[PBEsol on HSE06 geometries] AlN, substitutional scandium on the aluminum site adjacent to substitutional yttrium on the aluminum site, charge -1, spin 1/2, about C1 symmetry, nucleus: Al with 4 N at 1.87 to 1.90 Å, 5.31 Å from the atom with the most spin: quadrupole coupling eQVzz/h of ²⁷Al = 2.17 MHz, net spin on the atom (in its Voronoi cell) = 0.009 electrons
[DD-PBE0 on HSE06 geometries] alpha-Al2O3, substitutional scandium on the aluminum site, charge +1, spin 1/2, about C1 symmetry, nucleus: Al with 6 O at 1.82 to 2.01 Å, 2.01 Å from the atom with the most spin: quadrupole coupling eQVzz/h of ²⁷Al = 3.89 MHz, net spin on the atom (in its Voronoi cell) = -0.005 electrons